Simulation summary

At the DFT-r2SCAN level, a randomly substituted solid solution of BaZr0.25Bi0.75O3 (Pm-3m) shows an energy of formation of -2.38 eV/atom.
At the DFT-r2SCAN level, TaNbC (P3m1) shows an energy of formation of -0.64 eV/atom.
In experiments on MnSiO3 (rhodonite, P-1), the formation enthalpy is -1319 kJ/mol (298.15 K). At the r²SCAN+U level, MnSiO3 (P21/c) shows an energy of formation of -2.71 eV/atom.
According to DFT-r2SCAN, a randomly substituted solid solution of Ba3V0.5Nb1.5O8 (R-3m) has an energy of formation of -3.16 eV/atom.
At the r²SCAN+rVV10 level, Ba2YGaTe5 (Cmc2_1) shows an energy of formation of -1.55 eV/atom.
According to r²SCAN+rVV10, ZrTe2S (P2_1/m) has an energy of formation of -1.04 eV/atom.
At the r²SCAN+U level, a randomly substituted solid solution of Ni0.375Mg0.625O (Fm-3m) shows an energy of formation of -2.37 eV/atom.
According to r²SCAN+U, Mg7NiO8 (P4/mmm) has an energy of formation of -2.83 eV/atom.
According to DFT-r2SCAN, PaP2 (P4/nmm) has an energy of formation of -1.16 eV/atom.
According to DFT-r2SCAN, Rh2Ge (Pnma) has an energy of formation of -0.47 eV/atom.
At the r²SCAN+U+rVV10 level, CrH2P3O10·2H2O (P2/c) shows an energy of formation of -1.89 eV/atom.
At the r²SCAN+rVV10 level, Y4P3 (R-3m) shows an energy of formation of -1.59 eV/atom.
According to DFT-r2SCAN, a randomly substituted solid solution of Sc2Ge0.7Si1.3O7 (C2/m) has an energy of formation of -3.20 eV/atom.
At the DFT-r2SCAN level, Ti5Se8 (C2/m) shows an energy of formation of -1.35 eV/atom.
According to r²SCAN+U+rVV10, LiMnI3 (C2/m) has an energy of formation of -1.00 eV/atom.
At the r²SCAN+rVV10 level, ZrSnSeS3 (Pmn2_1) shows an energy of formation of -1.06 eV/atom.